Formula, Symmetry, Case, Method, Remark, Result
W(110)-(2×1) with 0.5 ML of O in threefold hollow sites, -, "Cl atom (in Cl3Ti; bonded to Ti, and to W of the surface) of the adsorbed product of the step TiCl4 → TiCl3* + Cl*, adsorbed at an areal density of 0.88/nm²", r²SCAN+rVV10, the product may have lower forms, bond length Cl-Ti 2.37 Å; bond length Cl-W (to the surface) 2.52 Å; height above the adsorbate-free surface's top heavy atom 1.4 Å
corundum (Al2O3), -, "molybdenum-on-aluminum substitution, charge -1, spin 1, about C3 symmetry, nucleus: Al with 6 O at 1.85 to 2.00 Å, 3.57 Å from the atom with the most spin, mean of 3 alike", r²SCAN on HSE06 geometries, -, quadrupole coupling eQVzz/h of ²⁷Al -5.53 MHz; net spin on the atom (in its Voronoi cell) 0.003 electrons
IrAl, Pm-3m, "La migration by the vacancy mechanism, on Ir's site, paired with a vacancy of Ir", optB86b-vdW on r²SCAN geometries, not checked against measurements; an upper bound; activation energies built on it missed their lab check, migration barrier (in all three dimensions) 3.73 eV; top of the highest hop in which the guest moves (above the lowest guest-vacancy pair) 0.94 eV
hydroxylated α-cristobalite SiO2(101) with 4.9 single silanols per nm², -, "reaction O-H* + Cu(hfac)2 → O-Cu(hfac)* + Hhfac (first ligand exchange), 1.63 nm² simulation cell", r²SCAN+rVV10, this method missed its lab check on barriers; crowded by its periodic images; the saddle may be that of another motion, activation barrier (from the adsorbed state) 0.92 eV; transition-state energy (relative to the separated reactants) -0.44 eV; reverse barrier (from an intermediate) 0.12 eV
amorphous In-Ga-Zn-O (In:Ga:Zn = 2:1:2), -, "O atom (bonded to 3 In and 1 Zn; 3.29 Å from the defect) at two interstitial H from a split H2 (charge 0; as one H on metal and a hydroxyl; the metals nearest to either H are Zn at 1.6 Å, In at 2.7 Å, In at 2.8 Å, Zn at 2.8 Å and In at 3.1 Å)", LAK on r²SCAN geometries, such values missed their lab check; a learned potential made the glass, quadrupole coupling C_Q of ¹⁷O 2.43 MHz
rutile SnO2, P42/mnm, "mercury-on-tin substitution, charge +1, spin 1/2, about C2h symmetry, nucleus: O with 1 Hg at 2.05 Å and 2 Sn at 2.09 to 2.13 Å, 2.65 Å from the atom with the most spin, mean of 2 alike", DD-PBE0 on HSE06 geometries, -, isotropic ¹⁷O hyperfine coupling a -7.41 MHz; axial ¹⁷O hyperfine coupling b (A∥ = a + 2b) -8.00 MHz; net spin on the atom (in its Voronoi cell) 0.044 electrons
"La,Gd-codoped polar orthorhombic (Pca2_1) Hf0.5Zr0.5O2 with La on 3.12% and Gd on 3.12% of the cation sites and compensating vacancies on 1.56% of the O sites", -, "no applied stress, Hf15Zr15LaGdO63 quasirandom supercell (one configuration), homogeneous reversal via polar-spacer layer interchange", r²SCAN, the same calculation in r2SCAN+rVV10 missed its lab check; real films switch at far lower fields, intrinsic coercive field from the path's steepest slope (forward) 10.0 MV/cm; intrinsic coercive field from the path's steepest slope (backward) 10.4 MV/cm
Rh, Fm-3m, "random distribution of Re on the Rh sublattice, N_defects/N_sites = 12.0/100", LDA on PBEsol geometries, -, density of states at the Fermi level 1.1 states/(eV atom)
"lanthanum-doped tetragonal HfO2 (P42/nmc) with a dopant cation fraction of 6.25%, compensating oxygen vacancies at a site fraction of 1.56% and the dopants filling neighboring cation planes one by one along the polar phase's c direction", -, fully relaxed Hf30La2O63 supercell, HSE06, "not checked against measurements; the tetragonal cell is distorted, and is tetragonal only on average", calculated band gap (counting any defect levels) 5.9 eV
amorphous Ga-Zn oxide (Ga:Zn = 1:1), -, "O atom (neighbours Ga at 1.85 Å (which has 4 O), Ga at 1.91 Å (4 O), Zn at 2.11 Å (4 O); 1.55 Å from the defect) at an O vacancy (charge +2; the missing O was bonded to 2 Ga and 2 Zn; nearest metals Ga at 1.8 Å, Ga at 2.0 Å, Zn at 2.1 Å, Zn at 2.6 Å and Zn at 3.4 Å)", HSE06 on r²SCAN geometries, such values missed their lab check; a learned potential made the glass, quadrupole coupling C_Q of ¹⁷O 5.11 MHz; field-gradient asymmetry η 0.38
A-type La2O3, -, "zinc-on-lanthanum substitution, charge +2, spin 3/2, about C3v symmetry, nucleus: La with 7 O at 2.35 to 2.80 Å, 2.77 Å from the atom with the most spin, mean of 6 alike", HSE06, "a lower, rearranged state exists; the ground state is unsure; the isotropic part lacks core polarization", isotropic ¹³⁹La hyperfine coupling a -4.75 MHz; axial ¹³⁹La hyperfine coupling b (A∥ = a + 2b) -0.45 MHz
gas-phase reaction NbF5 + HBr → NbBrF4 + HF, -, -, ωB97X-D3(BJ), -, Nb-Br distance (new bond in the first product) 2.40 Å; Nb-Br Mayer bond order (new bond in the first product) 1.13; Hirshfeld charge on the Nb in the first product 1.02 e; H-F distance (new bond in the second product) 0.93 Å; H-F Mayer bond order (new bond in the second product) 0.97
acid hydrolysis of the Si–O bond in the SiO2 cluster model Si(OSiH3)F2-OSiH3 by aqueous H3O⁺, -, "1 explicit waters beyond the reactants, c(etchant) = 1 mol/L, associative", ωB97M-V/SMD//B3LYP-D4, "this method missed its lab check; with so few waters the separated reactants lie too high, so the etchant seems too reactive", "Gibbs energy of the fourth intermediate relative to the separated reactants (adduct, 25 °C) 86.4 kJ/mol; Gibbs energy of the fifth intermediate relative to the separated reactants (adduct, 25 °C) 85.4 kJ/mol; Gibbs energy of the fourth transition state relative to the separated reactants (Si-O breaks, 25 °C) 85.7 kJ/mol; Gibbs energy of the product complex relative to the separated reactants (25 °C) 61.1 kJ/mol"
the reaction Al(CH3)* + H* → Al* + CH4* on Al-terminated Ni2Al3(10-11), -, -, harmonic transition-state theory on RPBE//rev-vdW-DF2, -, "log10 of the forward rate constant in s⁻¹ (200 °C, per site at unit coverages) -6.2; log10 of the forward rate constant in s⁻¹ (300 °C, per site at unit coverages) -2.8; log10 of the forward rate constant in s⁻¹ (400 °C, per site at unit coverages) -0.4; log10 of the backward rate constant in s⁻¹ (300 °C, per site at unit coverages) -2.1"
an extra Co atom in amorphous As2Se3, -, Fermi level at mid-gap, HSE06 on r²SCAN geometries, the same calculation in r2SCAN missed its lab check; a learned potential made the glass; the guest binds to a flaw of the glass in some cells; this method may prefer other sites, most stable charge state 0.00 e
wurtzite GaN, P63mc, "Mn on Ga's site next to Sn on Ga's site, charge +1, spin 2, about C1 symmetry, nucleus: Ga with 4 N at 1.94 to 1.96 Å, 3.16 Å from the atom with the most spin", PBEsol on HSE06 geometries, the isotropic part lacks core polarization, isotropic ⁶⁹Ga hyperfine coupling a 20.5 MHz; axial ⁶⁹Ga hyperfine coupling b (A∥ = a + 2b) 1.43 MHz
amorphous In-Ga-Zn-O (In:Ga:Zn = 10:1:1), -, "Ga atom (bonded to 4 O; to 5 O without the defect; 3.02 Å from the defect) at interstitial H (charge -1; as H on metal; nearest metals In at 1.7 Å, Zn at 2.2 Å, Ga at 3.0 Å, In at 3.1 Å and In at 3.5 Å)", r²SCAN, such values missed their lab check; a learned potential made the glass; usually not the lowest form at this charge; includes a lasting rearrangement of the glass, quadrupole coupling C_Q of ⁷¹Ga 18.3 MHz; field-gradient asymmetry η 0.81
Bi atom inserted into amorphous Ta50N32O18, -, "optimized from starting points in the largest free-volume pockets, avg. over sites", PBEsol on r²SCAN geometries, the same calculation in r2SCAN missed its lab check; a learned potential made the glass; single hops understate the barrier to diffusion, barrier of the easiest single hop 2.28 eV; solution energy at the easiest hop's saddle (against bulk Bi) 3.90 eV
monoclinic ZrO2, -, "silicon-on-zirconium substitution complexed with a magnesium-on-zirconium substitution, charge -2, atom: O with 1 Si at 1.64 Å, 1 Mg at 2.01 Å and 1 Zr at 2.07 Å, 1.6 Å from the defect", r²SCAN ΔSCF, such values missed their lab check, core-level O 1s binding-energy shift (relative to the same site in the perfect crystal) 0.36 eV; core-level O 1s binding-energy shift (relative to the mean over O's sites in the perfect crystal) 0.13 eV; initial-state part of the O 1s shift (relative to the same site in the perfect crystal) -0.34 eV; final-state (screening) part of the O 1s shift (relative to the same site in the perfect crystal) 0.70 eV
antipolar Pbca-Hf0.5Zr0.5O2 with 12.5% of the host cations replaced by aluminum and 6.25% by molybdenum, -, "fully relaxed Hf13Zr13Al4Mo2O64 supercell, one special quasi-random structure", r²SCAN+rVV10, not checked against measurements, shortest edge of the pseudocubic cell 4.966 Å; middle edge of the pseudocubic cell 5.020 Å; longest edge of the pseudocubic cell 5.189 Å
"ZrO2 (polar orthorhombic, No. 29) doped with Y on 6.25% of cation sites and Cl on 3.12% of anion sites", -, "zero stress, single Zr30Y2O62Cl2 SQS, single domain, axis 1 ∥ long axis, axis 3 ∥ P (fluorite reference)", r²SCAN+rVV10, not checked against measurements, piezoelectric constant e33 -1.96 C/m²; piezoelectric constant e31 -1.72 C/m²; piezoelectric constant e32 -2.07 C/m²; piezoelectric constant e15 -0.26 C/m²; piezoelectric constant e24 0.66 C/m²
zinc-blende GaP, -, "gallium monovacancy complexed with an oxygen-on-phosphorus substitution, charge -1, spin 1/2, about C1 symmetry, nucleus: P with 4 Ga at 2.36 to 2.41 Å, 7.44 Å from the atom with the most spin", DD-PBE0 on HSE06 geometries, -, net spin on the atom (in its Voronoi cell) 0.034 electrons
interstitial C near the interface of SiO2 on 4H-SiC(11-20), -, "2.5 Å into the amorphous SiO2 from interface 2, bonded to 2 O + 1 Si at charge +2, bonded to 2 O + 1 Si at charge -2", r²SCAN, one site in one model; one charge is only metastable; includes a wider rearrangement of the stack; its rebonding leaves an atom further out short of a bond; the same calculation in HSE06 missed its lab check, transition level above valence band of 4H-SiC (-1/-2) 2.75 eV
bulk CuCl, F-43m, etch reaction CuCl(s) + CH3SH(g) → Cu(SCH3)(g) + HCl(g), rev-vdW-DF2//r²SCAN+rVV10, only r2SCAN+rVV10 has a lab check's verdict, overall reaction energy per atom removed 2.46 eV